DFT results

At the HSE06 level, a neutral vacant tellurium site (Va_Te) (site 4 of 4) in PtSeTe (space group P3m1) (supercell of 36 atoms) shows a density of states within about 0.4 eV of the Fermi level of 0.275 states/eV per atom.